First-principles data

Crystal	Space group	Case	measured	Functional	Remark	Result
YSc₂N	R3̄m	(112̄0) face, d_slab = 6.5 Å	-	SevenNet-0 (machine-learned potential)	-	surface energy 0.94 J/m2
MgAgBi	P4/nmm	(001) surface, 13.7 Å film	-	r2SCAN	-	density of states within about 0.2 eV of the Fermi level 0.173 states/eV per atom
Hf3ZrN	Pm-3m	C substituting for N, 1 in 8	-	HISS	-	density of states within about 0.4 eV of the Fermi level 0.740 states/eV per atom
Sb₄SSeTe₄	-	V(Sb)× center (site 4 of 4) in a sheet, supercell of 20 atoms	-	PBEsol	-	height between the outermost atoms 7.540 Å; mean outward shift of the defect site's first shell of neighbours -0.066 Å; largest shift of a host atom 1.404 Å
Hf₂TaGe₆	C222	(001) face, d_slab = 13.8 Å	-	HSE06	-	density of states within about 0.2 eV of the Fermi level 0.385 states/eV per atom
α-Rb2Te	Pnma	-	Rb2Te (phase not stated): band gap 3.3 eV	HSE06	-	theoretical band gap 2.50 eV
Zr3TiNi4Ge4	P-43m	-	-	PBE0	-	shear modulus (Hill average) 92.52 GPa; Young's modulus (Hill average) 231.7 GPa; highest zone-centre vibration of the computed cell 271.7 cm⁻¹; energy of mixing from TiNiGe and ZrNiGe in the F-43m structure 15.30 meV/atom; Poisson's ratio (Hill average) 0.252; longitudinal speed of sound in a polycrystal 6.200 km/s
Ti3Fe8Pt	P3m1	neutral Ti vacancy (next to 12 Fe, 3 Pt and 1 Ti), 36-atom cell	-	PBEsol	doubtful	density of states within about 0.4 eV of the Fermi level 1.206 states/eV per atom; spin polarisation near the Fermi level -11.10 %; net spin moment of the cell 28.84 μB; largest spin moment on one atom 1.670 μB
MoO₃	Pnna	Liᵢ× center, 32-atom supercell, Mo-rich conditions	-	PET-OMAD-S (machine-learned potential)	-	formation energy -2.78 eV
NiPSe₃	C2/m	-	optical gap 1.2 eV	PBEsol+DMFT	not the ground state	theoretical band gap 1.62 eV
CoNiSi₄	Pmmn	Cᵢ× center, supercell of 24 atoms	-	PBEsol	-	density of states within about 0.4 eV of the Fermi level 0.230 states/eV per atom
Ca₃Cu₆As₃SbP₂	P31m	-	-	MACE-MPA-0 (machine-learned potential)	-	formation energy -0.44 eV/atom
In₅AsSb₄	Cm	(010) face, d_slab = 9.1 Å	-	HISS+SOC	-	theoretical smallest direct gap 1.479 eV
RhMnSe₄	P2/m	-	-	rev-vdW-DF2	-	volume 19.7 Å³/atom
Ti₂V₂C₃	C2/m	(001) face, d_slab = 9.9 Å	-	r2SCAN	doubtful: it includes the strain energy of another functional's geometry	surface energy 2.42 J/m2
Nb₈Ni₃Pt	C2/m	-	-	MACE-MPA-0 (machine-learned potential)	-	volume 16.1 Å³/atom
CuTiGe	Pnma	(010) face, d_slab = 3.8 Å	-	PBEsol	-	surface energy 1.79 J/m2
tetragonal SrTiO₃	I4/mcm	K(Sr) center, substituted fraction x = 1/8	-	HSE06	-	substitution energy 5.43 eV
Y₂TiPd₉	P4/mmm	Pd(Y)× center, 24-site supercell, all Δμ = 0 relative to the elemental phases	-	PBEsol	-	formation energy 3.57 eV
W₂TiMoTe₈	Pmm2	Cuᵢ× center, 24-site supercell, all Δμ = 0 relative to the elemental phases	-	PET-OMat-S (machine-learned potential)	doubtful: it includes the strain energy of another functional's geometry	formation energy 1.30 eV
NpS₂	P4/nmm	-	-	HISS	-	theoretical band gap 0.00 eV
alpha-CaB₂H₈	Fddd	V(B)× center, 44-site supercell, all Δμ = 0 relative to the elemental phases	-	AM05	doubtful: it includes the strain energy of another functional's geometry	formation energy 2.85 eV
Co4PdNi	Amm2	(110) surface, 6.4 Å film	-	AM05	-	work function 4.45 eV
Ni₆CoPt	P6̄m2	-	-	LDA	-	density of states within about 0.4 eV of the Fermi level 1.589 states/eV per atom; spin polarisation near the Fermi level -60.63 %; largest spin moment on one atom 1.796 μB
CaLa₂CSn	P2/m	-	-	LDA	-	density of states within about 0.4 eV of the Fermi level 0.361 states/eV per atom
Sc5Se4S	I4/m	neutral Sc vacancy (next to 2 S and 4 Se), 30-atom cell	-	HSE06	doubtful: the average over energy may be far from the value at the Fermi level itself, and can even change the other way	density of states within about 0.4 eV of the Fermi level 0.375 states/eV per atom
BiBO₃	P2₁/c	(100) face, d_slab = 12.4 Å	-	HSE06	-	theoretical smallest direct gap 4.864 eV
VCl₃	P3̄1m	2D sheet, 2-layer	-	r2SCAN	-	ionization potential 6.63 eV
Y4Ag2ZnAl	R-3m	(10-10) surface, 4.4 Å film	-	r2SCAN	-	density of states within about 0.2 eV of the Fermi level 1.003 states/eV per atom
In₃GaPSb₃	Cm	-	-	SevenNet-l3i5 (machine-learned potential)	-	elastic Debye temperature 194.5 K
Ta3V2Si	Cmmm	-	-	PBEsol	-	density of states within about 0.4 eV of the Fermi level 0.991 states/eV per atom; energy of mixing from V5Si and Ta5Si in the Cmmm structure 27.49 meV/atom
SiGe	P63mc	V substituting for Si (site 1 of 3), 1 in 18	-	r2SCAN	doubtful: the moment doesn't fit the electron count, so bands are partly filled on this k-mesh	net spin moment of the cell 1.878 μB; largest spin moment on one atom 1.908 μB